Computed values

B19 AuTi [Pmma, #51] was studied in HSE12s, where its net moment equals 0.72 μB per atom.
Within PBEsol+U, CrCaF₅ [C2/c, #15] is found to have a net moment of 0.43 μB per atom.
UAsS (100) [P4/nmm, #129] (3.8 Å slab) was studied in DFT (LDA), where its net moment equals 0.33 μB per atom.
The (100) surface of RhCo5Ni2 [Pmmn] (4.0 Å film) was studied in DFT (PBEsol), where its net moment equals 1.40 μB per atom.
Within BEEF-vdW, AlAgCu₄Co₂ [Pmm2, #25] is found to have a net moment of 0.25 μB per atom.
ZnMn₂Zr₃ (110) [P4/mmm, #123] (4.5 Å slab) was studied in WC, where its net moment equals 0.45 μB per atom.
A (100)-oriented slab of ZnNiRh₄ (slab thickness of about 13 Å, indexed in the ordered cell, Ni atoms nearest the surface replaced with Fe) was studied in DFT (r2SCAN), where its net moment equals 0.63 μB per atom.
Heusler InAg₂Dy was studied in TASK, where its net moment equals 1.23 μB per atom.
Within DFT (r2SCAN), NiSrO₃ (001) [Pnma, #62] (8.0 Å slab) is found to have a net moment of 0.17 μB per atom.
Ga₂PtRh₂IrMn₂ [P4̄m2, #115] was studied in hybrid DFT (HSE06), where its net moment equals 1.17 μB per atom.
An atomically thin sheet of CdI2-type CoBr₂ (1L nanosheet) was studied in HSE12, where its net moment equals 1.00 μB per atom.
The (0001) surface of Fe3Ni [R-3m] (6.5 Å film) was studied in r2SCAN+rVV10, where its net moment equals 2.37 μB per atom.
Within rMGGAC, IrNi₂Co [P4/mmm, #123] is found to have a net moment of 1.19 μB per atom.
CuNi₂Ru (112̄0) [R3m, #160] (7.7 Å slab) was studied in DFT (PBEsol) (remark: doubtful), where its net moment equals 0.24 μB per atom.
Within DFT (PBEsol), the (11-20) surface of Fe3Ni5 [R3m] (6.2 Å film) is found to have a net moment of 1.45 μB per atom.
Within hybrid DFT (HSE06), the (100) surface of MnNi2Zn [I4/mmm] (7.5 Å film) is found to have a net moment of 1.29 μB per atom.
Within DFT (r2SCAN), CuFeHf₂ [P4/mmm, #123] is found to have a net moment of 0.14 μB per atom.
CmCl₃ [P6₃/m, #176] was studied in MS0, where its net moment equals 1.75 μB per atom.
An atomically thin sheet of Mn₂MgCl₆ [C2/m, #12] (2 monolayers) was studied in r2SCAN+rVV10 (remark: not the ground state), where its net moment equals 1.11 μB per atom.
Within DFT (PBEsol), the (110) surface of Fe5Pt2PdNi2 [Pmmm] (8.5 Å film) is found to have a net moment of 1.69 μB per atom.
Within DFT (r2SCAN), Cu₄Co₄Ru [I4/mmm, #139] is found to have a net moment of 1.02 μB per atom.
Pd₂Co (001) [Immm, #71] (4.0 Å slab) was studied in BLYP, where its net moment equals 0.93 μB per atom.
NiCoFeMn (100) [I4̄m2, #119] (3.5 Å slab) was studied in HSEsol, where its net moment equals 2.50 μB per atom.
Within hybrid DFT (HSE06), Ga₂CuZnEu [I2₁2₁2₁, #24] is found to have a net moment of 1.42 μB per atom.
Cu₂PuSi₂ [I4/mmm, #139] was studied in HSE12s (remark: not the ground state), where its net moment equals 1.00 μB per atom.
CaFe2Si2 [I4/mmm] was studied in rMS-RPBEl, where its net moment equals 0.70 μB per atom.
Co₂La₂Mg₃ (100) [C2/m, #12] (14.9 Å slab) was studied in DFT (PBEsol), where its net moment equals 0.07 μB per atom.
The (100) surface of TbRu2P2 [I4/mmm] (6.0 Å film) was studied in HISS, where its net moment equals 1.35 μB per atom.
Within DFT (PBEsol), CoRu₃ (101̄0) [P6₃/mmc, #194] (13.7 Å slab) is found to have a net moment of 0.15 μB per atom.
NiCoIr₂ (100) [I4̄m2, #119] (3.6 Å slab) was studied in DFT (r2SCAN), where its net moment equals 0.85 μB per atom.
Within HSEsol, the (10-10) surface of WTi2O6 [P-31m] (8.6 Å film) is found to have a net moment of 0.22 μB per atom.
Within BEEF-vdW, MoBaF₆ (112̄0) [R3̄m, #166] (11.2 Å slab) (remark: doubtful) is found to have a net moment of 0.08 μB per atom.